| Formula | Space group | System | Functional | Remark | Shortest He-Co distance [Å] | Shortest He-Al distance [Å] | Distance of He from the nearest ideal Al site (a vacated one) [Å] |
|---|---|---|---|---|---|---|---|
| CoAl | Pm-3m | He trapped at a vacancy of Al, He next to 8 Co and 6 Al | r2SCAN | run without spin, though r2SCAN would give the crystal moments | 2.48 | 2.78 | 0.00 |